DFT results

formula & symmetry & case & theory & remark & result \\
\hline
Cu2SSe & P3m1 & (100) plane strained biaxially by -3%, remaining dimensions unchanged & SevenNet-l3i5 (machine-learned potential) & - & energy relative to the unstrained cell 16.14 meV/atom; mean in-plane stress, positive in tension -4.960 GPa \\
Ge3N4 & I-43d & -1.5% biaxial strain in the (111) plane & PET-OMAD-S (machine-learned potential) & - & energy relative to the unstrained cell 6.763 meV/atom; mean in-plane stress, positive in tension -6.506 GPa \\
diaboleite (H4Pb2CuO4Cl2) & - & (001) plane strained biaxially by +1% & CHGNet 0.3.0 (machine-learned potential) & - & energy relative to the unstrained cell 0.568 meV/atom; mean in-plane stress, positive in tension 0.540 GPa \\
Cr2Fe2C & P4/mmm & +2% uniaxial deformation along [001], cell otherwise fixed & MACE-MPA-0 (machine-learned potential) & - & energy relative to the unstrained cell 4.988 meV/atom; uniaxial stress, positive in tension 7.279 GPa \\
TaNbAsP & Cm & +0.75% uniaxial strain along [010] & PET-OMAD-S (machine-learned potential) & - & energy relative to the unstrained cell 0.589 meV/atom; uniaxial stress, positive in tension 1.481 GPa \\
Zn2HfSnO6 & R3 & (0001) plane strained biaxially by +2%, remaining dimensions unchanged & DFT (PBEsol) & doubtful: the cells may differ in a second way, such as a distortion that only some of them made, so their differences needn't come from the stated change & energy relative to the unstrained cell 11.11 meV/atom; mean in-plane stress, positive in tension 6.476 GPa \\
HfTaV4 & R-3m & (11-20) plane strained biaxially by -1.5% & DFT (PBE) & - & energy relative to the unstrained cell 1.977 meV/atom; mean in-plane stress, positive in tension -1.622 GPa \\
ScGaO3 & R3c & +2% biaxial strain in the (0001) plane, other dimensions held & DFT (PBEsol) & - & energy relative to the unstrained cell 12.65 meV/atom; mean in-plane stress, positive in tension 8.978 GPa \\
SnGe7Si2 & R3m & (0001) plane strained biaxially by +0.75% & DFT (PBE) & - & energy relative to the unstrained cell 0.993 meV/atom; mean in-plane stress, positive in tension 1.027 GPa \\
SnGe3O8 & P2 & -1% axial strain in the [001] direction & r2SCAN meta-GGA & - & energy relative to the unstrained cell 1.154 meV/atom; uniaxial stress, positive in tension -3.488 GPa \\
InAl3N4 & Cm & +1.5% axial strain in the [010] direction & DFT (PBEsol) & - & energy relative to the unstrained cell 2.019 meV/atom; uniaxial stress, positive in tension 3.778 GPa \\
CuAlCl2Br2 & Cm & -1% axial strain in the [010] direction & PET-OMat-S+D3(BJ) (machine-learned potential) & - & energy relative to the unstrained cell 0.516 meV/atom; uniaxial stress, positive in tension -0.728 GPa \\